Simulation summary

| formula | space group | case | theory | remark | result |
|---|---|---|---|---|---|
| hydroxylated hexagonal La2O3(0001), with 10.0 OH per nm² | - | band of the antisymmetric La-O stretch of OH bonded to three La (mixed with the bend of OH bonded to three La; one mode per cell) at the reacting site before the step O-H* + SiMe3(NMe2) → O-SiMe3* + HNMe2, 1.2 nm² cell | rev-vdW-DF2 | one of several forms of this termination | average length of the stretching bonds 2.491 Å |
| wurtzite GaN | P63mc | interstitial W, charge +2, spin 1, about Cs symmetry, nucleus: Ga with 4 N at 1.93 to 2.00 Å, 4.54 Å from the atom with the most spin | hybrid DFT (HSE06) | the isotropic part lacks core polarization | isotropic hf interaction constant a of ⁶⁹Ga 42.6 MHz; ⁶⁹Ga anisotropic hyperfine parameter b (A∥ = a + 2b) 2.68 MHz |
| surface step MoF6* + SiI3* → MoF5* + SiFI3* on the silicon-terminated (110) face of Mo5Si3 | - | - | rev-vdW-DF2 | this method missed its lab check; the path may rise further; a much lower path may exist; only an estimate, as no saddle converged; further bonds break past the saddle | activation barrier from reactants adsorbed at infinite separation 1.16 eV |
| AbC/BcA-stacked PtSSe over PtS2 (S, Pt and Se planes from the bottom up) | - | sites lettered from the bottom, anions in capitals, strained to a common lattice | HSE06 on r²SCAN+rVV10 geometries | not checked against measurements | E_VBM − E_vac (top-side vacuum, k at 0.25 of Γ→K) -5.713 eV; VBM weight on layer 1 from the bottom 41 %; VBM weight on layer 2 from the bottom 59 %; CB edge position (0.73 of the way from the zone centre to K) vs. top vacuum level -3.961 eV; layer-projected weight of the conduction band minimum (CBM) on layer 1 from the bottom 20 %; layer-projected weight of the conduction band minimum (CBM) on layer 2 from the bottom 80 % |
| protonolysis channel of the gas-phase TaBr5 + (CH3)3CNH2 reaction leading to Ta((CH3)3CNH)Br4 + HBr | - | - | ωB97X-D3(BJ) | - | Δ‡S at 298 K and 1 bar (singlet PES, referenced to separated reactants) -180.6 J/(mol K); ZPE correction to the singlet barrier height measured from the isolated reactants -10.5 kJ/mol |
| amorphous Ga-Zn-O with Ga:Zn = 1:1 | - | O atom (bonded to 1 Ga and 3 Zn; 3.34 Å from the defect) (the higher in shift of 2 such) at interstitial H (charge -1; as a hydroxyl; nearest metals Zn at 2.4 Å, Ga at 2.4 Å, Zn at 2.4 Å, Zn at 2.6 Å and Ga at 3.2 Å) | DFT (r2SCAN) | not checked against measurements; a learned potential made the glass; metals trap two of the electrons; includes a lasting rearrangement of the glass; without the cell's charged background, about 0.2 eV higher per unit of positive charge; with the core hole its sign may differ | O 1s XPS binding energy shift (initial-state approximation) referenced to the mean of all O sites in the defect-free film 0.36 eV; initial-state ΔBE(O 1s) vs. the same atom without the defect -0.18 eV |
| monoclinic HfO2(-111) bearing 2.3 terminal OH and 2.3 bridging OH per nm² (hydroxylated) | - | reaction O-H* + SiBr4 → O-SiBr3* + HBr (first ligand exchange), 1.31 nm² cell | rev-vdW-DF2//r²SCAN+rVV10 | r2SCAN+rVV10 missed its lab check on barriers; a higher saddle may lie on the way; a lower path may exist | forward barrier from the adsorbed state 1.21 eV; transition-state energy relative to the separated reactants -0.14 eV; Ea,rev (from adsorbed products) 0.57 eV; overall barrier height including desorption, max(Ej − Ei) over all states i and later states j 1.21 eV |
| formation of [Au(CH3N5)2(OH)2]⁺ from [Au(CH3N5)(OH)(H2O)2]²⁺ and CH2N5⁻ with release of H2O in aqueous solution | - | ligand, in any protonation state: 5-aminotetrazolate | LC-ωPBE-D3(BJ)/SMD//B3LYP-D4 with no outer waters | the same calculation in ωB97M-V/SMD missed its lab check; the method's mean absolute error on like measurements is 10.4 log units | log₁₀ K_bind (25 °C) 27.0 |
| fluorinated α-Al2O3(0001), with 10.2 F per nm² | - | ligand transfer F* + Sn(acac)2 → acac* + SnF(acac), which hands acac to a top Al atom (originally bonded to 2 O and 2 F), 1.37 nm² cell | RPBE//r²SCAN+rVV10 | r2SCAN+rVV10 missed its lab check on barriers; a lower path may exist; a more strongly bound state lies off this path; the saddle covers only part of the step; the saddle may be that of another motion; the starting site has a lower form | highest overall barrier between any state and a later state, with the desorption step counted 0.64 eV |
| W_Ga defect near the interface between amorphous HfO2 and the amorphous InGaZnO4 beneath it | - | 1.4 Å into the amorphous InGaZnO4 from interface 1 | TASK | one site in one model; one charge is only metastable; the glass itself may hold the carrier | (+1/0) charge transition level above the a-InGaZnO4 VBM 2.95 eV |
| atomic N on the bare (001) surface of monoclinic WO3 | - | coverage 0.92 per nm² | r²SCAN+rVV10 | at best metastable, as a reacted form is lower in r2SCAN+rVV10 | slab deformation energy 2.28 eV; interaction term of the adsorption energy, with adsorbate and surface in their deformed geometries -4.07 eV; non-local van der Waals contribution to the adsorption energy -0.13 eV; change in zero-point vibrational energy on adsorption 0.10 eV; highest harmonic ν̃ of the adsorbate 1220 cm⁻¹ |
| C-type yttrium(III) oxide | - | H-H pair (H(i)–H(i)), charge -1, spin 1/2, about C3 symmetry, nucleus: Y with 6 O at 2.25 to 2.34 Å, 4.44 Å from the atom with the most spin, mean of 3 alike | DD-PBE0 on HSE06 geometries | this charge is never the stable one; the isotropic part lacks core polarization | A_iso(⁸⁹Y) -1.69 MHz; Y-89 axial HFCC b (A∥ = a_iso + 2b) -0.22 MHz |
| surface dissociation step COH* + * → CO* + H* on Al/Ru-terminated RuAl(110) | - | - | harmonic transition-state theory on rev-vdW-DF2 | this method missed its lab check on barriers | log10 k_fwd (s⁻¹) at 200 °C 5.7; log10 k_fwd (s⁻¹) at 300 °C 7.0; log10 k_fwd (s⁻¹) at 400 °C 7.9; log₁₀(k_−1/s⁻¹), reverse step, per site with θ = 1 for each reacting adsorbate, T = 300 °C -3.9 |
| perovskite SrZrO3 with 1 C for Zr in 8 formula units | - | stress-free, space group P1, pseudocubic axes a ≤ b ≤ c | DFT-PBEsol | the same calculation in r2SCAN+rVV10 missed its lab check | soft phonon frequency for polarization along a 206 cm⁻¹; wavenumber of the soft transverse optical phonon polarised along b 143 cm⁻¹; ω_soft (E ∥ c) 53 cm⁻¹; fraction of the a-axis ionic permittivity due to the soft mode 0.14; relative contribution of the soft mode to the lattice dielectric constant along b 0.11; soft-mode dielectric strength normalised to the sum over all polar phonons (E ∥ c) 0.08 |
| aqueous-phase Si–O bond scission in the SiO2 cluster model Si(OSiH3)2F-OSiH3 by CH3COOH | - | 3 further explicit waters, etchant at 1 mol/L, associative path | PBE0-D3(BJ)/SMD//B3LYP-D4 | this method missed its lab check; the change with temperature is unreliable | log10(k_Eyring/s⁻¹) per bond at 80 °C with 1 mol/L etchant -1.3 |
| HCOOH* → CHOH* + O* on Ir(211) with 1.6 hfac ligands per nm² preadsorbed | - | 1.82 nm² cell, hfac: hexafluoroacetylacetonate | harmonic transition-state theory on RPBE//rev-vdW-DF2 | any barrier to entering the layer is left out | common logarithm of the reaction probability per surface collision from the gas phase at 300 °C, layer blocking not included -8.0 |
| rutile stannic oxide | - | Zn replacing Sn (ZnSn), charge 0, spin 1, about C2v symmetry, nucleus: Zn with 4 O at 1.98 to 2.08 Å, part of the defect, 2.32 Å from the atom with the most spin | hybrid DFT (HSE06) | a lower, rearranged state exists | ⁶⁷Zn quadrupolar coupling constant CQ 18.7 MHz; EFG asymmetry (Vxx − Vyy)/Vzz 0.36; atomic spin population (Voronoi partitioning) -0.006 electrons; s-orbital spin population in the atom's PAW sphere -0.002 electrons; l = 1 component of the spin population in the atom's PAW sphere -0.004 electrons |
| clean AlN(10-10) | - | etch step *AlBr + HBr(g) → *AlBr-Br + H (on 1 N), where Br is shared with Al (HBr splitting its H-Br bond; once the site has reacted with 1 HBr), 0.93 nm² cell | r²SCAN+rVV10 | the molecule first splits at other atoms | zero-point correction to the activation barrier (from an intermediate) -0.01 eV; ZPE(TS) − ZPE(separated reactants) 0.02 eV |
| a-InGaZnO (In:Ga:Zn = 1:3:2) | - | In atom (bonded to 6 O; 3.74 Å from the defect) at an O vacancy holding two H (charge +2; as one H on metal and a hydroxyl; the missing O was bonded to 2 Ga and 2 Zn; nearest metals Zn at 1.5 Å, Ga at 1.9 Å, Zn at 2.2 Å, Ga at 2.3 Å and Ga at 3.3 Å) | DFT (r2SCAN) | such values missed their lab check, which had only other elements; a learned potential made the glass; the sign means little, as η is near 1 | indium-115 quadrupolar coupling C_Q -235 MHz; electric-field-gradient (EFG) asymmetry η 0.96 |
| pristine platinum (111) substrate | - | Ti atom (in Cl3Ti; bonded to 3 Cl, and to 3 Pt of the surface) of the adsorbed product of the step TiCl4 → TiCl3* + Cl*, coverage 0.94 per nm² | r²SCAN+rVV10 | the program warned about the relaxation's electronic state; the product may have lower forms | length of the shortest titanium–chlorine bond 2.19 Å; largest bond length d(Ti–Cl) 2.28 Å; shortest Ti(adsorbate)–Pt(surface) bond length 2.37 Å; distance from Ti to the farthest surface Pt atom bonded to it 2.95 Å; height above the topmost non-hydrogen atom of the adsorbate-free surface 2.2 Å |
| α-cristobalite SiO2(101) with 4.9 F per nm² | - | etch step (*O)3SiF + H(g) → (*O)2SiF• + *OH (H• breaking the Si-O back bond, from the O side), 1.63 nm² cell | transition-state theory on r²SCAN+rVV10 | this method missed its lab check on barriers; a lower path may exist; semilocal DFT tends to lower or remove radicals' barriers | log10 of the rate of passage through the TS in s⁻¹ per free site from the gas-phase reactant at 1 Torr and 25 °C -22.3; log10 of the rate of passage through the TS in s⁻¹ per free site from the gas-phase reactant at 1 Torr and 250 °C -10.5; log10 of the rate of passage through the TS in s⁻¹ per free site from the gas-phase reactant at 1 Torr and 600 °C -4.2 |
| HfC | Fm-3m | in shear on (111) along [11-2], other stresses relaxed | DFT-PBEsol | - | true shear stress at a shear strain of 1.4% 2.85 GPa; true shear stress at a shear strain of 3.5% 7.20 GPa; true shear stress at a shear strain of 7% 14.5 GPa; true shear stress at a shear strain of 10.5% 21.6 GPa; true shear stress at a shear strain of 14% 28.4 GPa; true shear stress at a shear strain of 17.5% 34.7 GPa |
| a single Cl adatom on Mo(100) | - | - | transition-state theory on r²SCAN+rVV10 with PBEsol's prefactor | this method missed its lab check on barriers; the slab's magnetism may be an artefact | hopping rate per path in the easiest direction at 25 °C 1.2e+10 s⁻¹; hopping rate per path in the easiest direction at 100 °C 3.5e+10 s⁻¹; hopping rate per path in the easiest direction at 250 °C 1.2e+11 s⁻¹ |
| bare Ge(100), with buckled dimers (p(2×2)) | - | intact adsorbed HfCp(NMe2)3, coverage 0.78 per nm² | r²SCAN on r²SCAN+rVV10 geometries | partly dissociated, with a bond stretched by over 18% | vacuum level (VL) shift due to the adsorbate, referenced to the adsorbate-free surface -1.47 eV |